First-principles data

formula & system & method & remark & ionisation potential referenced to the higher of the two faces' vacuum levels [eV] & ionization potential (IP) at the face with the lower vacuum level [eV] & electron affinity (EA) at the higher-vacuum-level face [eV] & lower-vacuum-level-side electron affinity [eV] & calculated E$_{gap}$ (counting any surface states) [eV] \\
\hline
isolated ZrO$_{2}$(111) slab of 5 cation planes built from the cubic P$\bar{4}$3m phase & in-plane lattice relaxed, with areas as cut, bare, held to its symmetry & one-shot HSE06 on r2SCAN+rVV10 orbitals and geometries & not checked against measurements; keeps its phase only while its symmetry is held; the k-mesh can miss a band edge & 8.15 & 8.05 & 2.62 & 2.51 & 5.5 \\